compound & symmetry & system & method & remark & result \\
\hline
Sr2ZnO3 & Pnma & -1% biaxial strain in the (100) plane & DFT-PBEsol & - & ε(0) 13.9 \\
TaIrCo4 & F-43m & - & DFT-r2SCAN & without LO-TO splitting & maximum zone-center phonon frequency (no LO-TO splitting) 352 1/cm \\
tetragonal Zr$_{3}$NbAg$_{2}$ & P4/mmm & on the lattice of Zr3NbPd2 & DFT-r2SCAN & - & density of states within about 0.2 eV of the Fermi energy 1.064 states/eV per atom; Drude plasma energy ħω_p averaged over directions 4.031 eV; ab-plane unscreened plasma frequency 4.311 eV; unscreened plasma frequency along c 3.405 eV; directionally averaged resistivity–mean free path product 11.33 10⁻¹⁶ Ω m²; product of resistivity and electron mean free path in the ab plane 9.893 10⁻¹⁶ Ω m² \\
tetragonal FeRh$_{2}$In & P4/mmm & -4.5% uniaxial strain along [100], other dimensions held & DFT-PBEsol & - & wavenumber of the lowest-lying optical phonon at the Brillouin zone centre (negative if imaginary) 145.0 1/cm \\
orthorhombic CaScGe$_{2}$ & Amm2 & - & DFT-PBEsol & - & resistivity ρ at 300 K 36.0 μΩ·cm \\
Be2Si2P3Sb & C2 & - & DFT-HSE06 & - & V/N 18.3 Å³/atom \\
Sc2SiTe & R-3m & +2% biaxial strain in the (10-10) plane & DFT-HSE06 & - & wavenumber of the lowest-lying optical phonon at the Brillouin zone centre (negative if imaginary) 118.2 1/cm \\
Zr4O & Pm-3m & - & DFT-HSE06 & doubtful: it includes the strain energy of another functional's geometry & formation energy -1.13 eV atom⁻¹ \\
chalcopyrite CuInSe$_{2}$ & I$\bar{4}$2d & +1.6% uniaxial strain along [110], other dimensions held & DFT-r2SCAN & - & energy relative to the unstrained structure 1.893 meV atom⁻¹; applied uniaxial stress (σ > 0 for tension) 1.523 GPa \\
tetragonal W$_{3}$Si$_{4}$ & I4/mmm & +3.38% shear strain between [110] and [001] & DFT (LDA) & - & density of states within about 0.2 eV of the Fermi energy 0.173 states/eV per atom \\
orthorhombic La$_{2}$Ti$_{4}$Pd$_{3}$Rh & Amm2 & - & DFT-r2SCAN & - & mass density 7.192 g/cm3; average nearest-neighbour interatomic distance 2.695 Å; unit cell dimension a 6.245 Å; unit-cell edge length b 6.227 Å; lattice parameter c 10.58 Å; mean Rh–neighbor distance (5 nearest neighbors) 2.539 Å \\
tetragonal Ba$_{3}$Lu$_{2}$O$_{7}$ & I4/mmm & at 12 GPa & DFT-HSE06 & - & calculated band-gap energy 0.00 eV \\
rhombohedral Sc$_{2}$YAlO$_{6}$ & R$\bar{3}$ & - & DFT-PBEsol & - & second-order elastic constant C$_{33}$ 231.2 GPa; second-order elastic constant C$_{44}$ 59.61 GPa; ν (Hill average) 0.274; longitudinal sound speed in the polycrystalline material 7.903 km s⁻¹; transverse sound velocity v$_{t}$ of the polycrystalline aggregate 4.411 km s⁻¹; θ$_{D}$^el 644.5 K \\
CuAgGa4As2Te4 & C222 & - & vdW-DF2 & - & V/N 30.7 Å³/atom \\
rhombohedral Ca$_{2}$SSe & R$\bar{3}$m & - & DFT-PBEsol & without LO-TO splitting & maximum zone-center phonon frequency (no LO-TO splitting) 265 1/cm \\
hexagonal CsScS$_{2}$ & P6$_{3}$/mmc & -1.5% uniaxial strain along [1-100] & DFT (LDA) & - & energy relative to the unstrained structure 1.379 meV atom⁻¹; applied uniaxial stress (σ > 0 for tension) -1.222 GPa \\
monoclinic FeAlO$_{4}$ & P2$_{1}$/c & on the lattice of RuAlO4 & PBEsol+SOC & - & net magnetic moment μ 0.50 Bohr magnetons per atom \\
monoclinic Ag$_{2}$Sc$_{2}$SSe$_{3}$ & C2 & - & PET-OMat-S (machine-learned potential) & - & Voigt–Reuss–Hill shear modulus 7.96 GPa; E$_{VRH}$ 22.65 GPa; ω$_{max}$(Γ) of the simulation cell 329.9 1/cm; ν (Hill average) 0.422; longitudinal sound speed in the polycrystalline material 3.675 km s⁻¹; transverse sound velocity v$_{t}$ of the polycrystalline aggregate 1.348 km s⁻¹ \\
tetragonal Ag$_{2}$GaBO$_{4}$ & I$\bar{4}$ & - & DFT-HSE06 & - & formation energy -1.38 eV atom⁻¹ \\
tetragonal MoZnAl$_{2}$ & I$\bar{4}$m2 & - & HISS & without LO-TO splitting & maximum zone-center phonon frequency (no LO-TO splitting) 370 1/cm \\
In2AlGaS2TeSe & Pm & - & DFT (LDA) & - & conduction-band effective mass 0.28 m₀ \\
hexagonal TaRhRu & P6$_{3}$/mmc & - & DFT-HSE06 & without LO-TO splitting & maximum zone-center phonon frequency (no LO-TO splitting) 254 1/cm \\
Co3Ni5 & P2/m & - & DFT-PBEsol & - & formation energy 0.00 eV atom⁻¹ \\
rhombohedral GaAl$_{3}$BAs$_{5}$ & R3m & -0.75% biaxial strain in the (0001) plane & PET-MAD-S 1.6 (machine-learned potential) & without LO-TO splitting & maximum zone-center phonon frequency (no LO-TO splitting) 618 1/cm \\
tetragonal ZrAgPdAl & I$\bar{4}$m2 & on the lattice of ZrRhPdAl & DFT-PBEsol & - & resistivity ρ at 300 K 36.6 μΩ·cm \\
rhombohedral KCaBr$_{3}$ & R$\bar{3}$ & - & r²SCAN+rVV10 & - & formation energy -2.36 eV atom⁻¹ \\
monoclinic SnGe & C2/m & at 2 GPa & DFT-r2SCAN & without LO-TO splitting & maximum zone-center phonon frequency (no LO-TO splitting) 276 1/cm \\
tetragonal Be$_{2}$CdZn$_{2}$Te$_{5}$ & I$\bar{4}$m2 & - & HSEsol & - & second-order elastic constant C$_{13}$ 42.27 GPa; second-order elastic constant C$_{33}$ 84.22 GPa; second-order elastic constant C$_{44}$ 33.20 GPa; ν (Hill average) 0.286; longitudinal sound speed in the polycrystalline material 4.019 km s⁻¹; transverse sound velocity v$_{t}$ of the polycrystalline aggregate 2.199 km s⁻¹ \\
Co5In & P-62m & - & DFT-PBEsol & - & formation energy 0.15 eV atom⁻¹ \\
SrSbAsO6 & P312 & - & DFT-PBEsol & - & calculated band-gap energy 3.08 eV \\
orthorhombic InGa$_{4}$P$_{5}$ & Imm2 & - & DFT-HSE06 & - & formation energy -0.47 eV atom⁻¹ \\
trigonal CsNaAg$_{2}$Se$_{2}$ & P$\bar{3}$m1 & - & MS-PBEl & - & formation energy -0.64 eV atom⁻¹ \\